Calculated properties

Crystal & Space group & Case & Functional & Remark & Result \\
\hline
bare Ir(111) surface & - & ordered monolayer of the carboxylic acid C13H26O2 (R-COOH → RCOO* + ½ H2, R = dodecyl), 3.93 molecules/nm², 1 per cell & optB88-vdW on rev-vdW-DF2 geometries & not checked against measurements; a thicker slab probably binds a little more strongly & reaction energy per molecule relative to the uncoated surface and gas-phase molecules (negative = favorable) -2.17 eV \\
beta-Ga2O3 & C2/m & Re on Ga's site, on the Ga site with 6 O neighbours at a mean 2.00 Å, net spin 2 μB at charge +2 and 3 μB at charge +1 & DD-r2SCAN & the carrier changes its orbital on the way; such barriers missed their lab check, and real ones can be far lower & classical electron-capture energy barrier from the crossing of the configuration-coordinate curves, initial charge +2 1.14 eV; Marcus-theory energy barrier to electron capture, initial charge +2 1.19 eV \\
oxidation by aqueous H2O2 of the Si–Si bond in silicon modeled as a SiH2(SiH3)–SiH3 cluster & - & with 4 extra water molecules treated explicitly, 1 mol L⁻¹ etchant, oxidation via a multistep mechanism & LC-ωPBE-D3(BJ)/SMD//B3LYP-D4 & this method missed its lab check & effective activation Gibbs energy at 25 °C (maximum rise above the lowest preceding minimum, reactants included) 134.5 kJ mol⁻¹; per-bond log10 TST rate (rate in s⁻¹) for 1 M etchant at T = 25 °C -10.8 \\
reaction iPr-amd* → CH3CH(CH3)NCCH3* + CH3CH(CH3)N* on Al-terminated NiAl(100) & - & iPr-amd: N,N'-diisopropylacetamidinate & rev-vdW-DF2 & - & C-N bond length in the transition state (breaking bond) 1.92 Å; magnitude of the TS imaginary frequency with the slab atoms held fixed 289 1/cm; net QTAIM charge on the adsorbate in the transition state -2.40 e; zero-point vibrational energy correction to the forward reaction barrier -0.10 eV \\
Zn4 cluster on Mo(110) & - & unreacted adsorbed state & RPBE & the same calculation in r2SCAN+rVV10 missed its lab check & energy change on going from the flat-lying to the heaped or upright form 0.83 eV \\
monoclinic hafnium oxide & P21/c & Cu–Lu complex (Cu(i)–Lu(Hf)), charge +1, spin 1/2, about C1 symmetry, nucleus: Lu with 7 O at 2.14 to 2.32 Å, part of the defect, 2.99 Å from the atom with the most spin & r2SCAN on HSE06 geometries & - & Voronoi spin population of the atom -0.001 electrons \\
As vacancy near the As-terminated GaAs(001)/Al2O3 interface & - & 9.4 Å into the GaAs from interface 1, the upper As-terminated (001) face of GaAs against Al2O3, at a site bonded to 4 Ga & HSE & one site in one model; this method missed its lab check; includes rebonding & ΔQ = (Σ mi ΔR_i²)^½ between charge states +1 and -1 15.0 amu^½ Å \\
α-quartz SiO2(10-10) with 7.6 vicinal silanols per nm², after adsorbing 1.5 HF per nm² & - & reaction HF(g) → HF(surface, split or whole), A = 1.31 nm² per surface cell & r2SCAN+rVV10 & not checked against measurements & coverage-averaged reaction energy, 0 → this coverage -0.84 eV; mean ΔE_rxn from 0.8 nm⁻² up to this coverage -0.83 eV \\
transition state of the gas-phase protolysis SiH(N(CH3)2)3 + N2H4 → Si(N(CH3)2)3(NHNH2) + H2 & - & singlet pathway & ωB97X-D3(BJ) & - & absolute frequency of the imaginary mode 1277 1/cm; length of the additional Si-H bond between the two reactants 1.99 Å; MBO(Si–H) for the additional bond between reactants 1 and 2 0.16; Hirshfeld partial charge summed over the first reactant's atoms -0.12 e \\
SiH2CH3(ads) on CoSi2(111) (Si-term., 6.3 CH2CHCH2/nm² preadsorbed) & - & lateral cell area: 1.12 nm² & RPBE//rev-vdW-DF2 & the same calculation in rev-vdW-DF2 missed its lab check on clean surfaces; the surface itself rearranges; the layer rearranges into a higher form than its reference, and a lower one may exist; the search may have missed a lower arrangement of the layer & formation energy w.r.t. CH4(g) + SiH4(g) + H2(g) 1.54 eV; adsorption energy relative to that on the clean surface (positive = destabilized) 1.53 eV \\
B atom dissolved interstitially in amorphous Ru37Ta37N26 & - & atom relaxed after insertion at the largest voids, unweighted mean over sites & RPBE on r2SCAN geometries & the same calculation in r2SCAN missed its lab check; a learned potential made the glass; some hops end in hardly any well; single hops understate the barrier to diffusion & activation energy of the lowest-barrier elementary jump 1.17 eV; solution energy at the easiest hop's saddle against bulk B 1.35 eV \\
hexagonal lanthanum oxide & P-3m1 & O-site N (N(O)), spin magnetic moments of 0 and 1 μB in charge states +1 and 0, respectively, metastable in charge state 0 & DD-r2SCAN & one charge is never the lowest (negative U); the host also self-traps holes; such values missed their lab check & emission FWHM at 0 K for hole capture in charge state 0 0.44 eV \\
O at the coincidence interface of Cu(111) with two sheets of 2H-MoS2 & - & 1 solute per 1.04 nm², 19:12 surface unit cell match, twist angle 6.6°, MoS2 strain -0.2% and -0.2% & RPBE+D4 & not checked against measurements; an idealized interface, with no sites tried inside the MoS2 & lowest segregation energy, referenced to an interstitial site in bulk Cu (negative values favour segregation) -1.02 eV \\
Ge (germanium) & Fd-3m & ordered In-for-Ge substitution (1 per 16 Ge sites), Ge15In (F-43m), uncharged cell, stretched in the [111] direction with all other strains free to relax & RPBE & - & true stress in tension at 15% strain 9.37 GPa; true stress in tension at 16.2% strain 9.42 GPa; true stress in tension at 17.5% strain 9.31 GPa; true stress in tension at 18.8% strain 9.17 GPa; true stress in tension at 20% strain 8.84 GPa \\
a-GeO2 & - & reaction Ge-O + HCl → Ge-Cl + H-O of one molecule with one Ge-O bond, one bond selected for low ETS, r = 1.75 Å, CN(attacked Ge) = 4 O, CN(leaving O) = 2 Ge, θ(Ge–O–Ge) = 128° & rev-vdW-DF2 on r2SCAN+rVV10 geometries & barely checked against measurements; a learned potential made the glass; other bonds change too; probably about 0.2 eV too low, to judge by coupled cluster on molecules; the highest of 2 saddles; a higher saddle may lie on the way & barrier height ΔE‡ relative to the infinitely separated molecule and glass -0.01 eV; barrier to reaction from the molecule's energetically most favourable state beside the bond 0.42 eV \\
a bilayer of α-In2Se3-type In2S3 (fourfold side down) on α-In2Se3-type In2S3 (fourfold side up) sliding from AcBbA BcCaB to AcBbA CaAbC stacking & - & under a vertical pressure of 1 GPa, sites lettered from the bottom, anions in capitals & rev-vdW-DF2 & the same calculation in r2SCAN+rVV10 missed its lab check; a layer's own planes slip at some shifts, so it may keep its form only by symmetry & Frenkel–Kontorova soliton width for a shear wall 2.89 nm \\
cubic SiC (silicon carbide) & F-43m & B interstitial at the C-core Lomer dislocation, Burgers vector 1/2⟨110⟩, line along ⟨110⟩, glide plane (001), core structure: 5/7 ring, one defect per 12.3 Å of line & r²SCAN & the crystal between the cell's cores is strongly sheared & shortest interatomic distance from B in the bulk crystal (charge state +3) 1.74 Å; q_Löwdin(B), bulk, defect charge +3 0.20 e \\
Zn/Mo co-substituted Pca2₁ ZrO2 (Zn on 6.25% of cation sites, Mo on 6.25% of cation sites) & - & zero stress, single Zr28Zn2Mo2O64 SQS, homogeneous polarization switching via Pbcm, O ions crossing the cation planes & LDA & the same calculation in r2SCAN+rVV10 missed its lab check; real films switch at far lower fields & Ec (intrinsic, max. path slope, forward) 13.0 MV/cm; Ec (intrinsic, max. path slope, backward) 11.8 MV/cm \\
clean (110) surface of InP & - & surface In atom (bonded to 3 P, and to N of the adsorbate; 0.4 Å below the adsorbate-free surface's top heavy atom; one of 2 alike) beside intact adsorbed Hf(NMe2)4, surface coverage 0.68 nm⁻² & PBEsol ΔSCF on r2SCAN+rVV10 geometries & its lab check passed, but had no case like this & In 3d5/2 core-level shift with respect to the substrate line -0.08 eV \\
bare Pt(111) surface & - & ordered monolayer of the phosphonic acid C8H19O3P (R-PO(OH)2 → RPO3H* + ½ H2, R = octyl), 4.28 molecules/nm², 2 per cell & r2SCAN+rVV10 on rev-vdW-DF2 geometries & this kind of calculation missed its lab check; such changes were mostly too negative; includes a rearrangement of the surface & work-function modification Δϕ due to the coating -2.18 eV \\
elementary step Ru(C2H5)Cl3* + H* → RuCl3* + C2H6* on Al/Ru-terminated RuAl(110) & - & - & rev-vdW-DF2 & this method puts whole depositions too far uphill & ΔE of reaction with adsorbates at infinite separation 0.55 eV \\
HfZrO4 & P21 & Sc on Hf's site, an ordered alloy & r²SCAN & - & nearest-neighbour Sc–O distance, charge state 0 2.10 Å; Sc dopant offset from the lattice site at q = 0 0.14 Å \\
gaseous SiMe(SH) & - & name: methyl(sulfanyl)silicon & G0W0@ωB97X-D3(BJ)//ωB97X-D3(BJ) & - & binding energy of occupied level 7, counted from the highest, with levels of like energy grouped 15.9 eV \\
amorphous In-Ga-Zn-O (In:Ga:Zn = 4:1:1) & - & In atom (bonded to 5 O; 3.34 Å from the defect) at interstitial H (charge -1; as a hydroxyl; nearest metals In at 2.5 Å, In at 2.7 Å, In at 2.8 Å, In at 3.2 Å and In at 3.3 Å) & LAK on r2SCAN geometries & such values missed their lab check, which had only other elements; a learned potential made the glass; metals trap two of the electrons, and in HSE06 such forms are almost never as stable as charge +1; includes a lasting rearrangement of the glass & ¹¹⁵In C_Q 373 MHz \\